Q: What does HSE06 hybrid DFT give for a PdNi2InSb(11-20) slab [P3m1] (4.2 Å slab)?
A: The calculated band gap is 0.00 eV.

Q: What does r2SCAN+rVV10 give for an atomically thin sheet of ordered GaTe0.375Se0.625 [Cm] (layer count 1)?
A: The heat of formation is -0.50 eV per atom.